Simulation summary

Q: What does DD-PBE0 give for amorphous indium zinc oxide (1:3 In:Zn) with one O replaced by F (on the O site with neighbors In (2.08 Å), In (2.11 Å), Zn (2.15 Å) and In (2.35 Å) in the pristine host) (remark: a learned potential made the glass; not checked against measurements; one site in one model)?
A: The reaction energy ΔE for V_O (charge 0) + ½F2 → filled site (charge +1) with EF at the conduction band minimum (negative if favourable) is -3.70 eV and the reaction energy ΔE for V_O (charge +2) + ½F2 → filled site (charge +1) with EF at the conduction band minimum (negative if favourable) is -3.81 eV.

Task: estimate the rev-vdW-DF2 result for O2 adsorbed on CH2CHCHCH2-precovered Ru(0001) with 2.0 CH2CHCHCH2 per nm² (1.02 nm² surface supercell) (remark: an adsorbed state may be short-lived).
Answer: shortest interfacial O–Ru bond, adsorbate O to surface Ru 1.97 Å and O–O bond length in the adsorbate 1.44 Å

Task: estimate the harmonic transition-state theory on optB88-vdW//rev-vdW-DF2 result for Al(CH3)3* dissociation to Al(CH3)2* + CH3* on the Al termination of θ-CuAl2(001) at a precoverage of 5.5 Cl atoms nm⁻² (1.46 nm² surface supercell) (remark: the same calculation in rev-vdW-DF2 missed its lab check on clean surfaces' barriers; the surface itself rearranges; the layer rearranges into a higher form than its reference, and a lower one may exist; may be too fast, as any rise to the separated fragments isn't counted).
Answer: log10(kf/s⁻¹) at 200 °C 6.6, log10(kf/s⁻¹) at 300 °C 7.5, log10(kf/s⁻¹) at 400 °C 8.1 and log10 of the reactive uptake coefficient at 300 °C, excluding site blocking by the layer -3.0

Task: estimate the harmonic transition-state theory on r²SCAN+rVV10//rev-vdW-DF2 result for the reaction SiH2F2* → SiH2F* + F* on Si-terminated tetragonal MoSi2(112) (remark: the same calculation in rev-vdW-DF2 missed its lab check on barriers).
Answer: log10(kf/s⁻¹) at 200 °C 3.5, log10(kf/s⁻¹) at 300 °C 4.9, log10(kf/s⁻¹) at 400 °C 5.9, log10 of the reverse rate constant in s⁻¹ at 300 °C, per site at unit coverages -3.3 and log10 of the fraction of gas-phase collisions with the surface that lead to reaction at 300 °C -8.1

Task: estimate the LAK on r²SCAN geometries result for a Ga atom (bonded to 4 O at 1.80 to 1.91 Å) in amorphous indium gallium zinc oxide with an atomic ratio of In:Ga:Zn = 3:1:2 (pristine, quenched model 6) (remark: such values missed their lab check; a learned potential made the glass).
Answer: gallium-71 quadrupolar coupling C_Q 25.5 MHz

Task: estimate the RPBE result for O at the Mo(110)/TaN(0001) coincidence interface with Ta-terminated WC-type TaN (1 solute per 1.05 nm², 15:14 surface unit cell match, twist angle 0.4°, TaN strain 1.4% and -0.7%) (remark: the same calculation in r2SCAN missed its lab check; an idealized interface, with no sites tried inside the TaN).
Answer: ΔW_sep per solute atom (Rice-Wang), solute on the Mo fracture surface, negative for embrittlement -1.85 eV

Q: What does r²SCAN ΔSCF give for a Ta dopant on a Si site in 4H-silicon carbide (4H polytype, charge +1, on the Si site with 4 C at 1.88 to 1.89 Å, atom: Si with 4 C at 1.88 to 1.90 Å, 3.2 Å from the defect) (remark: such values missed their lab check; the frozen core may make Si's shifts 10 to 20% too large)?
A: The Si 2p binding energy shift with respect to the corresponding site in the pristine bulk is 0.47 eV, the ΔEB(Si 2p) relative to the perfect-crystal Si site average is 0.49 eV, the initial-state contribution to the Si 2p core-level shift relative to the same site in the perfect crystal is 0.50 eV and the final-state relaxation contribution to the Si 2p BE shift from the perfect-lattice value at the same site is -0.03 eV.

Task: estimate the r²SCAN+rVV10 result for Al0.75Sc0.25N (wurtzite), Y content 8.33% of cation sites ((0001) film, εxx = εyy = +1%, single SQS cell (Al32Sc12Y4N48)).
Answer: crystal density 3.550 g/cm^3, effective polar phonon frequency normal to the c axis 583 cm^-1 and effective polar phonon frequency along c 459 cm^-1